With rev-vdW-DF2, we obtain for the reaction Ru(Me-amd)(CO)* → Ru(CO)* + Me-amd* on Ru(10-11) (Me-amd: N,N'-dimethylacetamidinate) (remark: this method missed its lab check; close to its periodic image, so may depend on the cell's size) an activation energy from the adsorbed reactant of 0.49 eV.

Calculations on the reaction TiCpCl* → TiCl* + (Cp)* on Si-terminated C54-TiSi2(111) precovered with 8.8 Si per nm² (1.36 nm² cell) with rev-vdW-DF2 (remark: this method missed its lab check on clean surfaces' barriers; the saddle is mainly another motion than the bond's breaking) yield an activation energy from the adsorbed reactant of 1.29 eV and an activation barrier for the back reaction starting from separately adsorbed products of 0.42 eV.

Calculations on the reaction Mo(CH2CCH2)* → Mo* + CH2CCH2* on Mo(321) with optB88-vdW//rev-vdW-DF2 (remark: the same calculation in rev-vdW-DF2 missed its lab check) yield an activation energy from the adsorbed reactant of 0.76 eV.

With r2SCAN+rVV10//rev-vdW-DF2, we obtain for the surface reaction PF2_ads → PF_ads + F_ads on single-crystal Rh(211) (remark: the same calculation in rev-vdW-DF2 missed its lab check; the slab's lower magnetic state isn't used) an activation energy from the adsorbed reactant of 0.29 eV.

Calculations on the elementary step Ir(CH2CHCH2)(CO)3* + * → Ir(CH2CHCH2)(CO)2* + CO* on Ir(111) with r2SCAN+rVV10//rev-vdW-DF2 (remark: the same calculation in rev-vdW-DF2 missed its lab check; a bond is so stretched that an adsorbate may be little more than its pieces; a ligand is bound by another atom than usual; it probably has a faster way to split) yield an activation energy from the adsorbed reactant of 0.09 eV.

Calculations on the reaction Ru(cyclo[CH2CHCHCHCHCH])* → Ru* + cyclo[CH2CHCHCHCHCH]* on Ru/Si-terminated CsCl-type RuSi(110) with RPBE//rev-vdW-DF2 (remark: a much lower path may exist; DFT didn't follow the whole path) yield an activation energy from the adsorbed reactant of 2.35 eV.

Calculations on the reaction Ti(N(CH3)2)* → Ti(CH3NCH2)* + H* on Al-terminated γ-TiAl(110) with r2SCAN+rVV10//rev-vdW-DF2 (remark: the same calculation in rev-vdW-DF2 missed its lab check; the energy of spin polarization is rev-vdW-DF2's; the barrier may be too low, as DFT didn't follow the whole path; the slab's lower magnetic state isn't used) yield an activation energy from the adsorbed reactant of 0.56 eV.

With optB88-vdW//rev-vdW-DF2, we obtain for the reaction SiCl4* → SiCl3* + Cl* on Mo/Si-terminated tetragonal MoSi2(110) (remark: the same calculation in rev-vdW-DF2 missed its lab check; the barrier may be too low, as DFT didn't follow the whole path) an activation energy from the adsorbed reactant of 0.28 eV and a saddle-point energy with respect to the gaseous reactant of -1.57 eV.